First-principles data

K5Pb3As3 in Pnma | r²SCAN+rVV10 | ⟨q_Bader⟩(K): 0.76 e | ⟨q_Bader⟩(Pb): -0.03 e | ⟨q_Bader⟩(As): -1.23 e